Simulation summary

- BaPtP2O7 [Pnma, orthorhombic]: HSE06 calculated least direct gap 2.57 eV, calculated band gap with spin-orbit coupling 2.57 eV, calculated least direct gap with spin-orbit coupling 2.57 eV
- mullite-type GdMn2O5: HSE06 calculated least direct gap 3.13 eV